Computed values

Formula; Case; Method; Remark; C_Q(¹⁷O) [MHz]; Quadrupolar asymmetry
a-GaZnO (Ga:Zn = 1:1); "O atom (neighbours Ga at 1.82 Å (which has 4 O), Ga at 1.84 Å (4 O), Zn at 2.08 Å (4 O); 2.6 Å from the defect) at an O vacancy with one H 2.5 Å away (charge -1; as H on metal; the missing O was bonded to 1 Ga and 2 Zn; the metals nearest to the vacant site are Ga at 1.6 Å, Zn at 1.7 Å, Zn at 2.2 Å, Ga at 2.9 Å and Ga at 3.3 Å)"; HSE06 on r²SCAN geometries; "such values missed their lab check; a learned potential made the glass; metals trap two of the electrons"; 5.88; 0.15